[SCAN] As₈MoNb₂Ta (space group Cm), As-site Al (next to 3 Nb and 2 Ta), 6.25% Al-doped: electronic density of states near the Fermi level (within about 0.4 eV) = 0.275 states/eV per atom
[GGA-PBEsol] Al₂CoCu (space group P4/mmm): electronic density of states near the Fermi level (within about 0.4 eV) = 0.442 states/eV per atom
[rev-vdW-DF2] PbS₃Sn (space group R3m), Pb-site In, 25% In-doped, at a (0001) biaxial strain of +0.8% (ordered structure's axes): electronic density of states near the Fermi level (within about 0.4 eV) = 0.243 states/eV per atom
[GGA-PBE] MoN (space group P6₃/mmc), neutral O at an interstitial site, supercell of 32 atoms: electronic density of states near the Fermi level (within about 0.4 eV) = 0.377 states/eV per atom
[GGA-PBE] pyrite-type PdSe₂, neutral antisite Se on the Pd sublattice, supercell of 24 atoms: electronic density of states near the Fermi level (within about 0.4 eV) = 0.550 states/eV per atom
[GGA-PBE] Ti4C3 (space group R-3m), N substituting for C (6-fold site), 1 in 12: electronic density of states near the Fermi level (within about 0.4 eV) = 0.602 states/eV per atom
[GGA-PBE] Al₂Pd₅Pt₇Zn₂ (space group I4̄2m): electronic density of states near the Fermi level (within about 0.4 eV) = 0.747 states/eV per atom
[GGA-PBE] Hf2ZrTi5N4 (space group Amm2): electronic density of states near the Fermi level (within about 0.4 eV) = 0.504 states/eV per atom
[DFT-LDA] Cu₉NiPt₂ (space group P4/mmm), Cu-site Mn (site 1 of 4), 5.56% Mn-doped: electronic density of states near the Fermi level (within about 0.4 eV) = 0.427 states/eV per atom, spin polarization P close to the Fermi level = -0.33 %, total spin moment per cell = 4.145 μB, highest spin magnetic moment among all atomic sites = 3.192 μB
[GGA-PBEsol] Cu6PAs (space group P4/mmm), neutral Cu vacancy (next to 8 Cu and 4 P), 32-atom cell: electronic density of states near the Fermi level (within about 0.4 eV) = 0.316 states/eV per atom
[GGA-PBE] I₂N₂Pd₃Y (space group Cc), I-site Br (3-fold site), 1-in-8 replacement: electronic density of states near the Fermi level (within about 0.4 eV) = 0.395 states/eV per atom
[revPBE] C₅Si₃Ta₂ (space group P3m1), C-site B (site 5 of 5), 20% B-doped (remark: doubtful): electronic density of states near the Fermi level (within about 0.4 eV) = 0.288 states/eV per atom
[optB88-vdW] AsInMo₆ (space group Pm3̄): electronic density of states near the Fermi level (within about 0.4 eV) = 0.548 states/eV per atom
[GGA-PBE] WMoN2 (space group P63/mmc): electronic density of states near the Fermi level (within about 0.4 eV) = 0.422 states/eV per atom
[DFT-LDA] AlNZr₂ MAX phase, Al-site Ga, 1-in-8 replacement: electronic density of states near the Fermi level (within about 0.4 eV) = 0.370 states/eV per atom
[r²SCAN] CoNiSi₄ (space group P4/mmm), Ni-site Pt, 1-in-4 replacement: electronic density of states near the Fermi level (within about 0.4 eV) = 0.182 states/eV per atom
[GGA-PBEsol] face-centered cubic Ru: electronic density of states near the Fermi level (within about 0.4 eV) = 1.002 states/eV per atom
[DFT-LDA] InSnPBr (space group R3m), neutral Sn vacancy, 28-atom cell: electronic density of states near the Fermi level (within about 0.4 eV) = 0.353 states/eV per atom
[GGA-PBEsol] Zr2CN (space group R-3m), S substituting for N, 1 in 7: electronic density of states near the Fermi level (within about 0.4 eV) = 0.264 states/eV per atom
[GGA-PBE] Zr6CN3 (space group R3), S substituting for N (site 1 of 3), 1 in 9: electronic density of states near the Fermi level (within about 0.4 eV) = 0.527 states/eV per atom
[GGA-PBEsol] GeSi2C2Sn (space group P3m1), Ga substituting for Ge, 1 in 4: electronic density of states near the Fermi level (within about 0.4 eV) = 0.130 states/eV per atom
[r²SCAN+D4] CuS2 (space group Pa-3), Se substituting for S, 12.5% Se: electronic density of states near the Fermi level (within about 0.4 eV) = 0.509 states/eV per atom
[vdW-DF-C09] S₄VW (space group P6̄m2), W-site Ta, 1-in-4 replacement: electronic density of states near the Fermi level (within about 0.4 eV) = 0.426 states/eV per atom, spin polarization P close to the Fermi level = -15.25 %, total spin moment per cell = 2.897 μB, highest spin magnetic moment among all atomic sites = 0.747 μB
[GGA-PBEsol] PdAu (space group R-3m), neutral Pd vacancy, under -0.5% of biaxial strain in the (0001) plane ({111} on the underlying cubic axes), 32-atom cell (remark: doubtful): electronic density of states near the Fermi level (within about 0.4 eV) = 0.672 states/eV per atom